| Compound | Symmetry | Functional | Formation energy [eV per atom] |
|---|---|---|---|
| Sr2Sc2Ge2O | #139 | r²SCAN | -1.59 |
| Cs2Cu2HfS4 | #12 | r²SCAN | -1.26 |
| aplowite (CoSO4·4H2O) | - | r2SCAN+U+rVV10 | -1.25 |
| C7H9NO2 | #2 | r2SCAN+rVV10 | -0.26 |
| AcNiReO6 | #149 | r2SCAN+U | -2.31 |
| SrMg2Zn | #63 | r²SCAN | -0.16 |
| ScAgAu4 | #12 | r²SCAN | -0.42 |
| TlPbSnBr6 | #163 | r2SCAN+rVV10 | -0.84 |
| Au2InAlSe4 | #82 | r2SCAN+rVV10 | -0.43 |
| FePS3 (iron phosphorus trisulfide) | #2 | r2SCAN+rVV10 | -0.42 |
| Sc2Au4Zn5 | #69 | r²SCAN | -0.45 |
| Al(H2PO2)3 | C2/c | r²SCAN | -1.47 |
| NbVAl | #62 | r²SCAN | -0.21 |
| Ba2Fe3F10 | #14 | r2SCAN+U | -3.21 |
| ZrTi5Al3 | #193 | r²SCAN | -0.33 |
| Ni5Sn3 | #15 | r²SCAN | -0.18 |